## tetragonal Co<sub>3</sub>FeY<sub>2</sub>Si<sub>4</sub> in P-4m2
DFT (r2SCAN) results
ε<sub>2</sub>^inter(0.5 eV): 41
ε<sub>2</sub>^inter(0.75 eV): 37
ε<sub>2</sub>^inter(1 eV): 25
ε<sub>2</sub>^inter(1.25 eV): 18
ε<sub>2</sub>^inter(1.5 eV): 18
ε<sub>2</sub>^inter(2 eV): 13